First-principles data

[DFT-LDA] K2TaBiS6 in P4/mmm, on the lattice of K2TaNbS6: mean nearest-neighbour distance = 2.550 Å, mean Bi-site bond distance (CN = 6) = 2.426 Å
[B3LYP] LiSbSe2 in Cm, #8, under biaxial strain of +3% in the (001) plane (remark: doubtful: the step to a band edge, which was taken from another method's bands, may not hold here): calculated bandgap = 0.9 eV
[DFT (r2SCAN)] In3AlP4 in P-43m, #215, under biaxial strain of +1.2% in the (001) plane: mean atomic volume = 25 Å³/atom
[PET-OMat-S (machine-learned potential)] Cu4AgCl5 in Immm, #71: enthalpy of formation = -0.4 eV atom⁻¹
[PET-MAD-S 1.6 (machine-learned potential)] PbSn4Se5 in I4/mmm, -0.8% biaxial strain in the (001) plane: strain energy Es = 1.466 meV atom⁻¹, mean in-plane stress σ∥ (positive = tensile) = -1.079 GPa
[DFT (PBE)] Mg3Hg4S2Se5 in R3m: mass density = 5.652 g/cc, mean nearest-neighbour distance = 2.602 Å, a = 4.296 Å, lattice parameter c = 73.59 Å, mean Hg-site bond distance (CN = 4) = 2.667 Å
[DFT (PBEsol)] TiSi3O8 in R3m, #160 (remark: doubtful: it includes the strain energy of another functional's geometry): enthalpy of formation = -2.9 eV atom⁻¹
[optB86b-vdW] LiGa in Fd-3m, #227: frequency of the lowest Γ-point optical mode (negative values denote imaginary frequencies) = 167.1 cm⁻¹